First-principles data

compound, space group, system, functional, remark, result
a-In–Ga–Zn–O with cation ratio In:Ga:Zn = 3:1:1, -, "O atom (bonded to 2 In and 1 Zn at 1.97 to 2.20 Å), undefected host, quenched structure no. 5", LAK on r2SCAN geometries, such values missed their lab check; a learned potential made the glass, nuclear quadrupole coupling constant C_Q of ¹⁷O -3.91 MHz
beta-gallia, #12, "complex of gallium-site tin and gallium-site beryllium, charge 0, at a 4-fold site of Ga and a 6-fold site of Ga, Cs symmetry, atom: the defect's Be, with 4 O as neighbours", PBEsol at r2SCAN's lattice, -, highest local vibrational mode (LVM) frequency with only this atom allowed to move 714 cm-1
α-quartz germanium oxide, -, "complex of germanium-site yttrium and germanium-site yttrium, charge -1, spin 1/2, about C1 symmetry, nucleus: Ge with 5 O at 1.78 to 1.93 Å, 1.81 Å from the atom with the most spin", HSE06, this charge is never the stable one; the isotropic part lacks core polarization, "⁷³Ge A-tensor principal component with the smallest absolute value 23.1 MHz; principal HFCC A(⁷³Ge), intermediate in magnitude 23.7 MHz; ⁷³Ge A-tensor eigenvalue of largest magnitude 24.4 MHz"
HfS2-supported PtSSe layer (S-Pt-Se bottom to top) in AbC BcA registry, -, "bottom-up stacking notation, uppercase anions, strained into a commensurate 1×1 cell", rev-vdW-DF2 with spin-orbit coupling, not checked against measurements, computed band gap 0.85 eV